Computed values

| Crystal | Symmetry | Method | Result |
|---|---|---|---|
| SrFeSbO5 | C2/c | r2SCAN+U | V_zz at the Sb nucleus 1.30 ×10²¹ V/m²; quadrupole asymmetry parameter for antimony 0.73; unsigned quadrupole coupling constant (QCC) of Sb 17.0 MHz; highest ν_NQR(Sb) 4.70 MHz |
| Rb2NbS3 | P-1 | r2SCAN+rVV10 | V_zz at the Nb nucleus -8.95 ×10²¹ V/m²; quadrupole asymmetry parameter for niobium 0.58; unsigned quadrupole coupling constant (QCC) of Nb 69.3 MHz; highest ν_NQR(Nb) 11.2 MHz |
| Na3UI2Br6 | C2/m | r2SCAN+U | V_zz at the I nucleus 8.79 ×10²¹ V/m²; quadrupole asymmetry parameter for iodine 0.67; unsigned quadrupole coupling constant (QCC) of I 146 MHz; highest ν_NQR(I) 40.9 MHz |
| Y3Mg3IrCuZn | P-6 | r2SCAN | V_zz at the Y nucleus 4.48 ×10²¹ V/m²; quadrupole asymmetry parameter for yttrium 0.39; V_zz at the Mg nucleus -0.39 ×10²¹ V/m²; quadrupole asymmetry parameter for magnesium 0.57; unsigned quadrupole coupling constant (QCC) of Mg 1.87 MHz; highest ν_NQR(Mg) 0.532 MHz |
| Ni6ZnAl5 | Cmmm | r2SCAN | V_zz at the Zn nucleus 0.05 ×10²¹ V/m²; quadrupole asymmetry parameter for zinc 0.64; unsigned quadrupole coupling constant (QCC) of Zn 0.150 MHz; highest ν_NQR(Zn) 0.042 MHz |
| K2BaUF8 | I-4m2 | r2SCAN+U | V_zz at the Ba nucleus -4.54 ×10²¹ V/m²; quadrupole asymmetry parameter for barium 0.04; unsigned quadrupole coupling constant (QCC) of Ba 25.9 MHz; highest ν_NQR(Ba) 13.0 MHz; V_zz at the F nucleus 3.78 ×10²¹ V/m²; quadrupole asymmetry parameter for fluorine 0.24 |
| Cu2BeGeSe4 | I-42m | r2SCAN | V_zz at the Se nucleus 30.9 ×10²¹ V/m²; quadrupole asymmetry parameter for selenium 0.40 |
| K2TlCrBr6 | P2_1/c | r2SCAN+U+rVV10 | V_zz at the Cr nucleus 0.60 ×10²¹ V/m²; quadrupole asymmetry parameter for chromium 0.59; unsigned quadrupole coupling constant (QCC) of Cr 2.19 MHz; highest ν_NQR(Cr) 1.16 MHz |
| BaRuRhGe2 | I-4m2 | r2SCAN | V_zz at the Ba nucleus -14.9 ×10²¹ V/m²; quadrupole asymmetry parameter for barium 0.00; unsigned quadrupole coupling constant (QCC) of Ba 85.2 MHz; highest ν_NQR(Ba) 42.6 MHz; V_zz at the Ru nucleus 2.73 ×10²¹ V/m²; quadrupole asymmetry parameter for ruthenium 0.00 |
| AcMoO4 | I4_1/a | r2SCAN+U | V_zz at the Ac nucleus -6.86 ×10²¹ V/m²; quadrupole asymmetry parameter for actinium 0.01; V_zz at the Mo nucleus -3.46 ×10²¹ V/m²; quadrupole asymmetry parameter for molybdenum 0.02; unsigned quadrupole coupling constant (QCC) of Mo 1.84 MHz; highest ν_NQR(Mo) 0.552 MHz |
| Ca10(AsO4)6(CO3) | P1 | r2SCAN | V_zz at the C nucleus 3.27 ×10²¹ V/m²; quadrupole asymmetry parameter for carbon 0.11 |
| La2Pd3Ge4Si | P-4m2 | r2SCAN | V_zz at the La nucleus 3.98 ×10²¹ V/m²; quadrupole asymmetry parameter for lanthanum 0.92; unsigned quadrupole coupling constant (QCC) of La 19.8 MHz; highest ν_NQR(La) 3.87 MHz; V_zz at the Si nucleus -4.81 ×10²¹ V/m²; quadrupole asymmetry parameter for silicon 0.00 |
| Y10PtIn3 | P6_3/mmc | r2SCAN | V_zz at the In nucleus -7.76 ×10²¹ V/m²; quadrupole asymmetry parameter for indium 0.88; unsigned quadrupole coupling constant (QCC) of In 145 MHz; highest ν_NQR(In) 22.6 MHz |
| AuAsSe | Pca2_1 | r2SCAN+rVV10 | V_zz at the As nucleus 17.2 ×10²¹ V/m²; quadrupole asymmetry parameter for arsenic 0.53; unsigned quadrupole coupling constant (QCC) of As 130 MHz; highest ν_NQR(As) 67.8 MHz; V_zz at the Se nucleus -18.1 ×10²¹ V/m²; quadrupole asymmetry parameter for selenium 0.85 |
| MgMoPd6 | P4/mmm | r2SCAN | V_zz at the Mg nucleus 0.29 ×10²¹ V/m²; quadrupole asymmetry parameter for magnesium 0.00; unsigned quadrupole coupling constant (QCC) of Mg 1.39 MHz; highest ν_NQR(Mg) 0.418 MHz; V_zz at the Mo nucleus 1.43 ×10²¹ V/m²; quadrupole asymmetry parameter for molybdenum 0.00 |
| ordered Ba3AuI1.5Br0.5 | C2/m | r2SCAN+rVV10 | V_zz at the Br nucleus 3.23 ×10²¹ V/m²; quadrupole asymmetry parameter for bromine 0.05; unsigned quadrupole coupling constant (QCC) of Br 24.1 MHz; highest ν_NQR(Br) 12.1 MHz |
| TiTa5W4 | P4/mmm | r2SCAN | V_zz at the Ti nucleus 0.76 ×10²¹ V/m²; quadrupole asymmetry parameter for titanium 0.00; unsigned quadrupole coupling constant (QCC) of Ti 4.52 MHz; highest ν_NQR(Ti) 0.968 MHz |
| Sr3Ag2As4 | C2/m | r2SCAN+rVV10 | V_zz at the Ag nucleus 15.5 ×10²¹ V/m²; quadrupole asymmetry parameter for silver 0.51 |
| ammonia | P2_13 | r2SCAN+rVV10 | V_zz at the N nucleus -7.14 ×10²¹ V/m²; quadrupole asymmetry parameter for nitrogen 0.00; unsigned quadrupole coupling constant (QCC) of N 3.53 MHz; highest ν_NQR(N) 2.65 MHz; V_zz at the H nucleus 3.46 ×10²¹ V/m²; quadrupole asymmetry parameter for hydrogen 0.12 |
| SrLaON | Pmma | r2SCAN | V_zz at the Sr nucleus -2.72 ×10²¹ V/m²; quadrupole asymmetry parameter for strontium 0.09; unsigned quadrupole coupling constant (QCC) of Sr 20.1 MHz; highest ν_NQR(Sr) 3.34 MHz; V_zz at the La nucleus 11.6 ×10²¹ V/m²; quadrupole asymmetry parameter for lanthanum 0.61 |
| Y3Mg2Au4 | Amm2 | r2SCAN | V_zz at the Mg nucleus 0.33 ×10²¹ V/m²; quadrupole asymmetry parameter for magnesium 0.61; unsigned quadrupole coupling constant (QCC) of Mg 1.57 MHz; highest ν_NQR(Mg) 0.443 MHz |
| BaLaAgO3 | P2_1/m | r2SCAN | V_zz at the Ag nucleus -22.2 ×10²¹ V/m²; quadrupole asymmetry parameter for silver 0.02; V_zz at the Ba nucleus 20.2 ×10²¹ V/m²; quadrupole asymmetry parameter for barium 0.62; unsigned quadrupole coupling constant (QCC) of Ba 115 MHz; highest ν_NQR(Ba) 61.3 MHz |
| SrRhTeO6 | P312 | r2SCAN | V_zz at the Sr nucleus -5.42 ×10²¹ V/m²; quadrupole asymmetry parameter for strontium 0.18; unsigned quadrupole coupling constant (QCC) of Sr 40.0 MHz; highest ν_NQR(Sr) 6.64 MHz; V_zz at the Rh nucleus -18.4 ×10²¹ V/m²; quadrupole asymmetry parameter for rhodium 0.22 |
| ScPd5Au6 | Immm | r2SCAN | V_zz at the Sc nucleus 0.89 ×10²¹ V/m²; quadrupole asymmetry parameter for scandium 0.93; unsigned quadrupole coupling constant (QCC) of Sc 4.75 MHz; highest ν_NQR(Sc) 0.923 MHz |